DFT results

DFT-PBE gives ZnGeTi2O6 (space group R3) a density of 4.815 g/cm³, a mean distance to the nearest neighbour of 1.934 Å, a lattice constant a of 5.194 Å and a mean distance from the Zn site to its 6 nearest neighbours of 2.195 Å.